{"compound": "In2GaAlAs3P", "space_group": "Cm, monoclinic", "method": "DD-RSH-CAM", "theoretical smallest valence-to-conduction band gap at the same k-point [eV]": 1.312}
{"compound": "MgScIrPt", "space_group": "F-43m, cubic", "method": "LDA", "cell volume per atom [Å³/atom]": 15}
{"compound": "Na2Au2Ba2TeSe3", "space_group": "P1", "method": "r²SCAN", "average nearest-neighbor distance for tellurium atoms [angstrom]": 2.579}
{"compound": "Sc2HfIr2", "space_group": "P-3m1, trigonal", "method": "LDA", "formation energy per atom [eV/atom]": -0.8}
{"compound": "Hf3VN4", "space_group": "Pmm2, orthorhombic", "method": "OFR2", "DOS within ~0.2 eV of EF [states/eV per atom]": 0.462}
{"compound": "LaYAuZn", "space_group": "F-43m, cubic", "method": "HSE", "lowest zone-center optical phonon frequency (negative if imaginary) [cm^-1]": 54.81}
{"compound": "CoSi", "space_group": "P63/mmc", "method": "RPA@PBEsol", "remark": "doubtful: it includes the strain energy of another functional's geometry", "energy relative to the P213 phase [meV atom⁻¹]": 272.4}
{"compound": "Na2LiRhCl6", "space_group": "R3, rhombohedral", "method": "optB88-vdW", "remark": "doubtful: it includes the strain energy of another functional's geometry", "formation energy per atom [eV/atom]": -1.6}
{"compound": "YScCu4", "space_group": "C2/m", "method": "HSE", "theoretical band-gap energy [eV]": 0.0}
{"compound": "SnSi7", "space_group": "Cm, monoclinic", "method": "r2SCAN0", "theoretical band-gap energy [eV]": 1.6}
{"compound": "LaAuO2", "space_group": "R-3m, rhombohedral", "system": "(0001)-plane biaxial strain: +0.5%", "method": "DD-r2SCANH", "theoretical band-gap energy [eV]": 4.4}
{"compound": "Ga4N3As", "space_group": "P3m1, trigonal", "system": "+3% biaxial strain in (10-10), no Poisson relaxation", "method": "LDA", "DOS within ~0.2 eV of EF [states/eV per atom]": 0.109}